Computed values

SrMg3O4 (Pm-3m, #221); HISS+SOC; computed smallest direct gap 4.838 eV
Ti4MoCu3 (P4mm, #99); WC; computed band gap 0.0 eV
Sr6Ag3AlSn2 (C2, #5), -1% [001] uniaxial strain; DFT-PBEsol; lattice constant a 10.63 Å; lattice constant b 12.17 Å; lattice constant c 6.435 Å; density 4.868 g/cm³; mean distance to the nearest neighbour 3.043 Å; shortest distance from Ag to its first shell of neighbours 2.712 Å
W3Te4 (P63/m, #176); DFT-r2SCAN; computed band gap 0.0 eV
zirconium disulfide (C2/m, #12); DFT-PBEsol; elastic Debye temperature 331.9 K
normal spinel magnesium aluminate; DFT-PBEsol; computed smallest direct gap 5.218 eV
Pt6AuBi (Fm-3m); DFT-PBEsol (remark: without LO-TO splitting); top optical phonon 171 cm-1
CaVPt2Sn (I-4m2); DFT-r2SCAN; energy of formation -0.6 eV/atom